Calculated properties

Pb at the In position (Pb_In) (next to 1 As and 3 P) in In2GaP2As (Cm) (sublattice concentration 1/12) was studied in PET-OMat-S+D3(BJ) (machine-learned potential), where its substitution energy equals 1.25 eV.
Within r²SCAN-L, a neutral Nb vacancy in Ba2AlNbO6 (P4/mmm) (40-atom cell, from the pure elements) (remark: doubtful: it includes the strain energy of another functional's geometry) is found to have an E_form of 13.92 eV.
S at the Se position (S_Se) in Y8BiTe4Se3 (R-3m) (sublattice concentration 1/6) was studied in DFT-PBEsol, where its substitution energy equals -0.57 eV.
Within DFT-r2SCAN, Nb at the Sc position (Nb_Sc) in zircon-type ScVO4 (sublattice concentration 1/6) is found to have a substitution energy of 3.88 eV.